Calculated properties

- tetragonal Co<sub>3</sub>Ni<sub>2</sub> (space group P4/mmm, No. 123): DFT (PBEsol) transverse speed of sound in a polycrystal 3.587 km/s, elastic Debye temperature 545.2 K
- tetragonal Cu<sub>2</sub>CdGeTe<sub>4</sub> (space group I-4, No. 82), -4.5% (001) biaxial strain: HSEsol calculated smallest direct gap 0.355 eV
- monoclinic CrZrN<sub>2</sub> (space group C2/m, No. 12), parallel spin configuration: HSE06 hybrid DFT net magnetic moment 0.55 μB per atom
- PdPt2CoGe2 (space group P-6m2): r2SCAN meta-GGA volume 14.1 Å³ per atom
- hexagonal SrCaPt<sub>6</sub>Ga<sub>4</sub> (space group P6/mmm, No. 191): r2SCAN meta-GGA lattice constant a 5.632 Å, lattice constant c 7.894 Å, density 12.08 g/cm³, mean distance to the nearest neighbour 2.669 Å
- rhombohedral Y<sub>3</sub>Pd<sub>2</sub>In<sub>7</sub> (space group R-3m, No. 166): r2SCAN meta-GGA density 7.652 g/cm³, mean distance to the nearest neighbour 2.930 Å, lattice constant a 5.918 Å, lattice constant c 27.54 Å, mean distance from the In site to its first shell of neighbours 2.917 Å
- monoclinic CoPtIr<sub>2</sub>Ge<sub>2</sub>Si<sub>6</sub> (space group Pm, No. 6), -2% (001) biaxial strain: r2SCAN+SOC volume 15.0 Å³ per atom
- LiRhSe2 (space group P-3m1): PET-OMAD-S (machine-learned potential) elastic constant C44 25.59 GPa, Poisson's ratio (Hill average) 0.282, longitudinal speed of sound in a polycrystal 3.969 km/s, transverse speed of sound in a polycrystal 2.186 km/s, elastic Debye temperature 279.5 K
- tetragonal Sr<sub>4</sub>CuAuAs<sub>2</sub> (space group P4/mmm, No. 123): r2SCAN meta-GGA volume 27.2 Å³ per atom
- γ-MoNi<sub>3</sub>, +1.2% (010) biaxial strain: DFT (PBEsol) density of states within about 0.2 eV of the Fermi level 0.742 states/eV per atom, energy relative to the unstrained cell 4.554 meV/atom, mean in-plane stress, positive in tension 5.555 GPa
- InGa<sub>2</sub>TeSe<sub>2</sub>, atomically thin sheet: WC (remark: doubtful) ionization potential 5.20 eV
- cubic elemental silver (space group Im-3m, No. 229), at a pressure of 2 GPa: rVV10 density of states within about 0.2 eV of the Fermi level 0.286 states/eV per atom, mean Fermi velocity 13.77 10⁵ m/s
- Ca3Fe2O5Cl2 (space group I4/mmm): HSE06 hybrid DFT net magnetic moment 0.83 μB per atom
- rhombohedral Pt<sub>3</sub>Se<sub>2</sub> (space group R32, No. 155): HSE06 hybrid DFT volume 18.6 Å³ per atom
- tetragonal TiAgCo<sub>2</sub> (space group P4/mmm, No. 123): r2SCAN+SOC (remark: doubtful) net magnetic moment 0.24 μB per atom
- monoclinic TaPtSe<sub>4</sub> (space group P2/m, No. 10), at a pressure of 2 GPa: r2SCAN+D3(BJ) lattice constant a 5.742 Å, lattice constant b 3.618 Å, lattice constant c 6.234 Å, density 8.871 g/cm³, mean distance to the nearest neighbour 2.539 Å, shortest distance from Ta to its first shell of neighbours 2.549 Å
- orthorhombic Mg<sub>2</sub>AgBr<sub>5</sub> (space group Cmcm, No. 63): r2SCAN+D3(BJ) (remark: doubtful) hole mass (harmonic mean over directions) 1.367 m_e
- monoclinic Ba<sub>2</sub>La<sub>2</sub>Cu<sub>2</sub>Se<sub>3</sub>S<sub>3</sub> (space group Pm, No. 6), +1.5% (001) biaxial strain: r2SCAN meta-GGA volume 28.5 Å³ per atom
- orthorhombic Ba<sub>3</sub>Ga<sub>2</sub>Ge<sub>2</sub> (space group Immm, No. 71): DFT-LDA calculated band gap 0.00 eV
- hexagonal Bi<sub>2</sub>Si<sub>3</sub>O<sub>9</sub> (space group P6<sub>3</sub>/m, No. 176), -1.5% (10-10) biaxial strain: r2SCAN meta-GGA mean electron effective mass 0.91 electron masses
- tetragonal UIr<sub>2</sub>Ge<sub>2</sub> (space group I4/mmm, No. 139), +2% (001) biaxial strain: CHGNet 0.3.0 (machine-learned potential) (remark: not the ground state; without LO-TO splitting) highest zone-center phonon frequency 244 cm⁻¹
- tetragonal RbCuMnTe<sub>2</sub> (space group I-4m2, No. 119): r2SCAN meta-GGA formation energy -0.73 eV per atom
- rhombohedral Sr<sub>8</sub>NbRuO<sub>12</sub> (space group R-3, No. 148): MACE-MPA-0 (machine-learned potential) shear modulus (Hill average) 44.39 GPa, Young's modulus (Hill average) 114.8 GPa, elastic constant C11 141.6 GPa, elastic constant C12 66.41 GPa, elastic constant C13 54.09 GPa, elastic constant C33 206.7 GPa
- monoclinic Mg<sub>6</sub>Pd<sub>8</sub>SbAs (space group P2/m, No. 10), under biaxial strain of +1% in the (001) plane, other dimensions fixed: DFT (PBEsol) density of states within about 0.4 eV of the Fermi level 0.349 states/eV per atom, energy relative to the unstrained cell 2.580 meV/atom, mean in-plane stress, positive in tension 2.584 GPa